Computed values

According to RPBE on rescaled r²SCAN geometries, cleavage through a sheet of Si on Ir sites in the (111) plane of Ir (Fm-3m) (3.91 Si per nm² or 1 per 4 primitive cells of the plane, neutral cell, cut between atomic planes 2.22 Å apart) (remark: not checked against measurements) has a relaxed work of separation W_sep (both surfaces combined) of 3.79 J/m^2.